Simulation summary

At the PBEsol level, HfTa2AsP2 (Amm2) (on the lattice of Ta2NbAsP2) shows an electrical resistivity at 300 K of 51.1 μΩ cm.

At the DD-RSH-CAM level, Zn2CdMgBa2Se6 (C2/m) (+0.8% biaxial strain in the (010) plane) shows a computed minimum direct energy gap of 3.332 eV.